Calculations on ThSrF6 in C2/m, monoclinic with r2SCAN yield a volume of 13.6 Å³ per atom. Calculations on LiSiBO4 in I-4, tetragonal with r2SCAN yield a formation energy of -2.78 eV per atom. With r2SCAN+rVV10, we obtain for Cd3GaSb3 in Cc a magnetic moment of 0.00 μB per atom. With HSE06, we obtain for AlBAs2 in I-42d, tetragonal a magnetic moment of 0.00 μB per atom.